Computed values

r²SCAN+rVV10 on r²SCAN geometries predicts that cleavage along a (111) plane doped with Sb at Rh sites in rhodium (Rh) (space group Fm-3m, #225) (4.0 Sb atoms/nm² (1 per 4 primitive surface cells), charge-neutral supercell, cleaved between atomic layers 2.19 Å apart) (remark: not checked against measurements) has a rigid ΔW_sep per Sb atom (doped minus pure crystal) of -1.44 eV, an ideal cleavage strength (rigid separation, estimated at the opening where the r2SCAN stress peaks) of 30.5 GPa and a relative shift of the maximum traction from the pure-crystal value, estimated at the opening of maximum traction in r2SCAN of -17.7 %.